DFT results

Within rev-vdW-DF2, AlH3(N(CH3)3) adsorbed on Al-terminated Al3Ti(110) precovered with 3.6 N(CH3)2 per nm² (1.4 nm² cell) (remark: this method missed its lab check on clean surfaces; an adsorbed state may be short-lived; it may split as it lands; it binds differently on the clean surface) is found to have a ΔΔE_ads vs. clean surface (positive = weaker binding) of 0.93 eV.
A F-for-Te substitution (FTe) in zinc-blende cadmium telluride (charge +1, C2v symmetry, local vibrational mode: the highest of 2, an asymmetric Cd-F-Cd stretch) was studied in PBEsol at r2SCAN's lattice, where its harmonic frequency calculated in the 64-atom host supercell with one k-point equals 325 cm-1.
HCOOH* → HCOO* + H* on EtCp-precovered Ir(211) (1.6 EtCp/nm²) (in-plane cell area 1.82 nm²) was studied in harmonic transition-state theory on rev-vdW-DF2 (remark: this method missed its lab check on clean surfaces' barriers; any barrier to entering the layer is left out), where its common logarithm of the reaction probability per surface collision from the gas phase at 300 °C, layer blocking not included equals 0.0.
An O atom (bonded to 1 In and 2 Ga; 3.34 Å from the defect) at an O vacancy (charge +2; the missing O was bonded to 3 Ga; nearest metals Ga at 1.9 Å, Ga at 2.2 Å, Ga at 2.8 Å, Ga at 3.0 Å and Ga at 3.3 Å) in amorphous In-Ga oxide (In:Ga = 1:5) was studied in LAK on r2SCAN geometries (remark: such values missed their lab check; a learned potential made the glass; includes a lasting rearrangement of the glass; the sign means little, as η is near 1), where its ¹⁷O quadrupolar coupling constant C_Q equals -3.71 MHz.